First-principles data

MACE-MPA-0 (machine-learned potential) predicts that PtCu3As2 in P-4m2 has a second-order elastic constant C44 of 1.99 GPa and a Poisson's ratio ν_H in the Hill approximation of 0.456.